Calculated properties

According to SevenNet-l3i5+D3(BJ) (machine-learned potential), Hf2ZrSnS8 [P1, triclinic] (P1 order) has a volume per atom of 21.9 Å³ per atom.
According to SevenNet-l3i5+D3(BJ) (machine-learned potential), LiSb3O4Cl2 [Amm2, orthorhombic] has a formation energy per atom of -1.48 eV per atom.